DFT results

When rhodium at the Σ13 (510)[001] symmetric tilt boundary of body-centered cubic Mo (0.76 nm² per solute atom) is calculated with DFT (r2SCAN) (remark: not checked against measurements), the E_seg^FS (substitutional site in bulk Mo → most stable site on either fracture surface, negative = bound) is -1.83 eV.